DFT results

| compound | case | functional | remark | insertion energy of the intact molecule from the gas phase to a site beside the bond in the empty glass [eV] |
|---|---|---|---|---|
| a-SiCN:H with 39 at.% H (modeled as Si₃₆N₂₂C₂₈H₅₄) | reaction Si-C + NH3 → Si-NH2 + H-C of one molecule with one Si-C bond, at one 1.92 Å bond picked for a low transition state, with the attacked Si bonded to 2 N and 2 C, and the leaving C to 1 H and 3 Si at angles of 93°, 102° and 146° to the bond | PBE0-D3(BJ) on r2SCAN+rVV10 geometries | not checked against measurements; the glass is a bond-switching model | -0.44 |
| hydrogenated a-SiC containing 42 atom % H (Si₄₀C₄₄H₆₀ supercell) | reaction Si-C + H2O → Si-OH + H-C of one molecule with one Si-C bond, at one 1.9 Å bond picked for a low transition state, with the attacked Si bonded to 4 C, and the leaving C to 4 Si at angles of 86°, 121° and 122° to the bond | PBE0-D3(BJ) on r2SCAN+rVV10 geometries | not checked against measurements; the glass is a bond-switching model | -0.26 |
| porous organosilica glass (SiCOH) with Me/Si = 2/3 (simulation cell: Si₂₇C₁₈O₄₅H₅₄) | reaction Si-CH3 + HCl → Si-Cl + CH4 of one molecule with one Si-CH3 bond, at one 1.84 Å bond picked for a low product, with the attacked Si bonded to 3 O and 1 C, and the leaving C to 3 H and 1 Si at angles of 110°, 111° and 111° to the bond | rev-vdW-DF2 on r2SCAN+rVV10 geometries | not checked against measurements; the glass is a bond-switching model | -0.40 |
| H-containing amorphous SiOCN (11 at.% H, simulated as Si₄₀O₄₀N₁₈C₁₀H₁₄) | reaction Si-C + H2O → Si-OH + H-C of one molecule with one Si-C bond, at one 1.88 Å bond picked as typical, with the attacked Si bonded to 2 O, 1 N and 1 C, and the leaving C to 4 Si at angles of 105°, 111° and 122° to the bond | rev-vdW-DF2 on r2SCAN+rVV10 geometries | not checked against measurements; the glass is a bond-switching model | -0.33 |